Compound; Symmetry; Method; Result
InHgBi2As2 (indium mercury bismuth arsenide); Pm; PET-OMat-S (machine-learned potential); "shear modulus (Hill average) 9.09 GPa; Young's modulus (Hill average) 24.72 GPa; Poisson's ratio (Hill average) 0.360; longitudinal speed of sound in a polycrystal 2.203 km/s; transverse speed of sound in a polycrystal 1.031 km/s; elastic Debye temperature 113.0 K"
La-Y-Cu-Ga compound LaYCu2Ga6; Amm2; MACE-MPA-0 (machine-learned potential); "shear modulus (Hill average) 41.28 GPa; Young's modulus (Hill average) 104.8 GPa; Poisson's ratio (Hill average) 0.269; longitudinal speed of sound in a polycrystal 4.376 km/s; transverse speed of sound in a polycrystal 2.460 km/s; elastic Debye temperature 306.4 K"
Nb3RuCN2; Immm; MACE-MPA-0 (machine-learned potential); "shear modulus (Hill average) 110.8 GPa; Young's modulus (Hill average) 292.5 GPa; Poisson's ratio (Hill average) 0.319; longitudinal speed of sound in a polycrystal 7.025 km/s; transverse speed of sound in a polycrystal 3.620 km/s; elastic Debye temperature 530.5 K"
TiMo5Sb2; P-4m2; MACE-MPA-0 (machine-learned potential); "shear modulus (Hill average) 60.76 GPa; Young's modulus (Hill average) 166.8 GPa; elastic constant C11 343.2 GPa; elastic constant C12 162.5 GPa; elastic constant C13 153.0 GPa; elastic constant C33 340.0 GPa"
stannite Ag2ZnSiS4; -; PET-OMAD-S (machine-learned potential); "shear modulus (Hill average) 22.76 GPa; Young's modulus (Hill average) 61.57 GPa; elastic constant C11 84.67 GPa; elastic constant C12 58.42 GPa; elastic constant C13 60.35 GPa; elastic constant C33 101.2 GPa"
Cs2SICl3Br2; Fmm2; PET-MAD-S 1.6 (machine-learned potential); "shear modulus (Hill average) 7.05 GPa; Young's modulus (Hill average) 17.27 GPa; highest zone-centre vibration of the computed cell 322.4 cm⁻¹; energy of mixing from Cs2SCl4Br2 and Cs2SI4Br2 in the I4/mmm structure 15.82 meV/atom; Poisson's ratio (Hill average) 0.225; longitudinal speed of sound in a polycrystal 2.310 km/s"
Co3Cu2Ge (cobalt copper germanide); Cmmm; MACE-MPA-0 (machine-learned potential); "shear modulus (Hill average) 70.02 GPa; Young's modulus (Hill average) 185.3 GPa; Poisson's ratio (Hill average) 0.323; longitudinal speed of sound in a polycrystal 5.456 km/s; transverse speed of sound in a polycrystal 2.789 km/s; elastic Debye temperature 411.2 K"
CsCu4P3 (cesium copper phosphide); R-3m; MACE-MPA-0 (machine-learned potential); "shear modulus (Hill average) 25.51 GPa; Young's modulus (Hill average) 66.28 GPa; elastic constant C11 95.47 GPa; elastic constant C12 42.16 GPa; elastic constant C13 28.15 GPa; elastic constant C33 107.0 GPa"